Task: estimate the GFN1-xTB (tight binding) result for SnSi4 (Imma).
Answer: volume per atom 24 Å^3/atom